DFT results

formula & space group & system & functional & remark & result \\
\hline
layered hexagonal GaN alloyed with Gd (16.7% of the cation sublattice), flat layers imposed & - & clamped to the wurtzite phase's (0001) plane at +1% biaxial strain, one quasi-random Ga40Gd8N48 cell & PBEsol & not checked against measurements & cell parameter a 3.326 Å; lattice constant c 5.062 Å \\
(2×1)-reconstructed Si(100) carrying one Br on every dimer atom & - & etch step (*Si)SiBr3 + *Si-Br → *Si-*Si + SiBr4(g), where the two that stay were already bonded before the step (SiBr4 leaving, with a neighbour's Br; once the site has reacted with 2 HBr), 1.18 nm² cell & RPBE//r2SCAN+rVV10 & r2SCAN+rVV10 missed its lab check on barriers; includes the strain of a crowded layer; its electronic state is in doubt & activation energy -0.10 eV; activation energy of the reverse reaction, measured from the adsorbed products 1.35 eV; overall activation energy with desorption included, taken as the largest climb from any state to a later one 0.00 eV \\
gas-phase DI channel e⁻ + WO2H2 → 2e⁻ + WO2H⁺ + H & - & - & ωB97M-V//ωB97X-D3(BJ) & not checked against measurements & thermochemical threshold E_th(0 K) 12.52 eV \\
dissociation of adsorbed SiSiSi into adsorbed Si2 and Si on Ru(0001) & - & - & harmonic transition-state theory on r2SCAN+rVV10//rev-vdW-DF2 & the same calculation in rev-vdW-DF2 missed its lab check on barriers; an adsorbate's atoms are at most weakly bonded to each other & log10(k_f/s⁻¹) at 200 °C 11.0; log10(k_f/s⁻¹) at 300 °C 11.3; log10(k_f/s⁻¹) at 400 °C 11.4; lg(k_rev/s⁻¹) at 300 °C, site-normalised, unit coverages 10.6 \\
Si-substituted Pca2₁ Hf0.5Zr0.5O2, 3.12% of cation sites & - & stress-free, one quasi-random Zr16Hf15SiO64 cell, single domain, axis 1 the long one and 3 along the polarization as counted from fluorite & PBEsol & not checked against measurements & piezoelectric strain constant d33 -1.7 pm/V; piezoelectric strain constant d31 -2.4 pm/V; piezoelectric strain constant d32 -2.5 pm/V; piezoelectric strain constant d15 -2.1 pm/V; piezoelectric strain constant d24 9.2 pm/V; clamped-film piezoelectric coefficient d33,f along c -3.40 pm/V \\
gaseous MoF5, the monomer of Mo4F20 & - & from the crystal with space group C2/m, 1 formula unit per primitive cell & rev-vdW-DF2 & - & permanent dipole moment 0.63 D; lowest harmonic wavenumber 71 cm^-1 \\
interstitial H in a stack of amorphous Al2O3 between Pt(111) electrodes & - & 1.1 Å from the electrode's outer plane at interface 1, 9.9×10¹³ per cm² & r2SCAN & one site in one model & Bader electron transfer from the defect to the electrode -0.03; distance from the H atom to its nearest bonded neighbour, Pt 1.73 Å; q_B(H), the net Bader charge -0.01 e \\
w-aluminium nitride & - & aluminum-site platinum (PtAl), charge -3, Pt relaxed off the site & PBEsol & - & smallest eigenvalue of the on-site force-constant matrix of Pt 4.1 eV/Å²; on-site force constant of Pt along the intermediate principal axis 9.5 eV/Å²; on-site IFC of Pt (stiffest axis) 17.4 eV/Å² \\
H-covered 4H-SiC(000-1) with bilayer steps, apart from the reacting sites & - & reaction AlCl3(g) → AlCl2* + Cl* (dissociative adsorption; AlCl2 goes to the Si atom and Cl to the C atom) at an atom of a step's edge and a top atom bonded to it (bare Si and bare C), 2.62 nm² cell & transition-state theory on rev-vdW-DF2//r2SCAN+rVV10 & r2SCAN+rVV10 missed its lab check on barriers & lg(r/s⁻¹) per free surface site, gas → TS, 1 Torr, 1100 °C 3.2; lg(r/s⁻¹) per free surface site, gas → TS, 1 Torr, 1350 °C 3.2; lg(r/s⁻¹) per free surface site, gas → TS, 1 Torr, 1600 °C 3.1; lg(k/s⁻¹), adsorbed state → TS, at 1100 °C 4.0; lg(k/s⁻¹), adsorbed state → TS, at 1350 °C 5.5; lg(k/s⁻¹), adsorbed state → TS, at 1600 °C 6.6 \\
monoclinic (P21/c) HfO2 with Sr on 3.12% of the cation sites and compensating vacancies on 1.56% of the O sites & - & clamped to the polar phase's (111) plane at +2% biaxial strain, in its own lowest orientation, one quasi-random Hf31SrO63 cell & r2SCAN+rVV10 & - & mean net Bader charge of Sr 1.59 e; mean net Bader charge of Hf 2.72 e; mean net Bader charge of O -1.36 e \\
amorphous In-Ga-Zn oxide (In:Ga:Zn = 1:3:2) & - & O atom (bonded to 2 Ga and 1 Zn; 3.65 Å from the defect) at interstitial H (charge -1; as H on metal; nearest metals Zn at 1.6 Å, Ga at 1.8 Å, Zn at 2.8 Å, Zn at 2.9 Å and Ga at 2.9 Å) & r2SCAN & such values missed their lab check; a learned potential made the glass; usually not the lowest form at this charge & C_Q (e²qQ/h) of ¹⁷O 5.62 MHz; asymmetry η_Q of the quadrupole coupling tensor 0.60 \\
amorphous In-Ga-Zn-O (In:Ga:Zn = 2:1:1) & - & 13 non-hydroxyl O atoms (those within 4 Å of the defect) at interstitial H (charge -1; as a hydroxyl; nearest metals Zn at 2.1 Å, Zn at 2.3 Å, Ga at 2.3 Å, In at 2.7 Å and In at 3.0 Å) & r2SCAN & not checked against measurements; a learned potential made the glass; it may ionize in a larger cell; metals trap two of the electrons, and in HSE06 such forms are almost never as stable as charge +1; without the cell's charged background, about 0.2 eV higher per unit of positive charge & mean initial-state O 1s core-level shift (CLS) in binding energy vs. the same atoms without the defect -0.13 eV \\
amorphous Ga-Zn oxide (Ga:Zn = 1:5) & - & O atom (bonded to 1 Ga and 3 Zn; 3.18 Å from the defect) at an O vacancy holding one H (charge -1; as H on metal; the missing O was bonded to 4 Zn; nearest metals Zn at 1.8 Å, Zn at 1.8 Å, Zn at 2.2 Å, Zn at 2.7 Å and Zn at 3.3 Å) & r2SCAN & not checked against measurements; a learned potential made the glass; metals trap two of the electrons, and in HSE06 such forms are almost never as stable as charge +1; without the cell's charged background, about 0.2 eV higher per unit of positive charge; with the core hole its sign may differ & initial-state chemical shift of the O 1s binding energy from its mean in the defect-free film 0.44 eV; ΔE_B(O 1s, initial state) with respect to the same site in the defect-free cell 0.26 eV \\
amorphous In-Ga-Zn oxide (In:Ga:Zn = 4:2:3) & - & O atom (neighbours Zn at 1.89 Å (which has 4 O), Zn at 1.96 Å (4 O), In at 2.05 Å (4 O), In at 2.62 Å (6 O); 1.84 Å from the defect) at an O vacancy (charge +2; the missing O was bonded to 2 In, 1 Ga and 1 Zn; nearest metals Zn at 2.0 Å, In at 2.2 Å, Ga at 2.3 Å, In at 2.6 Å and Zn at 3.1 Å) & r2SCAN with a full core hole & such values missed their lab check; a learned potential made the glass & O K-edge XANES onset shift (same atom, with defect minus without) -0.43 eV; O K-edge XAS spectral centroid relative to that of the same atom in the absence of the defect -0.50 eV \\
copper dialuminide & #140 & neutral missing aluminum atom (VAl), rich limits set by the pure elements or spontaneous vacancies, ignoring other compounds & r2SCAN & not checked against measurements & E_f (Cu-rich) 1.09 eV; E_f (Al-rich) 1.32 eV \\
α-tellurium(IV) oxide & #92 & oxygen-site nitrogen (NO), in the growth that favours it most, with chemical potentials relative to the elements of -1.03 eV for N and -1.58 eV for O & r2SCAN with HSE06 band edges & an unsure finite-size correction; not checked against measurements & charge-state +5 formation energy (E_F at the VB maximum) -2.72 eV \\